At the DFT-PBEsol level, Mg7Sb (magnesium antimonide) [#187] (remark: doubtful) shows a density of states N(E) averaged over approximately E_F ± 0.4 eV of 0.423 states/eV per atom.